Si<sub>2</sub>As<sub>2</sub>O in No. 36 | revPBE | hole mass (harmonic mean over directions): 0.624 m_e
rhombohedral lanthanum oxide fluoride | LDA | hole mass (harmonic mean over directions): 2.148 m_e
zinc-blende BP in F-43m, +1.12% shear strain between [110] and [001] | optB88-vdW | hole mass (harmonic mean over directions): 0.294 m_e | energy relative to the unstrained cell: 0.808 meV/atom | shear stress: 1.972 GPa
Cs<sub>2</sub>SnBr<sub>4</sub>Cl<sub>2</sub> in No. 139 | PBEsol (remark: doubtful) | hole mass (harmonic mean over directions): 1.041 m_e